r²SCAN gives La on Hf's site next to N on O's site in HfZrO4 [Pc] (polar orthorhombic phase, Hf and Zr in alternate (001) planes, charge 0, at a 4-fold site of O, C1 symmetry, atom: the defect's N, with 1 O, 2 Zr, 1 Hf and 1 La as neighbours) a single-atom (Einstein) wavenumber (stiffest axis, with all other atoms held) of 684 cm-1, a single-atom (Einstein) wavenumber (middle axis, with all other atoms held) of 633 cm-1 and a single-atom (Einstein) wavenumber (softest axis, with all other atoms held) of 425 cm-1.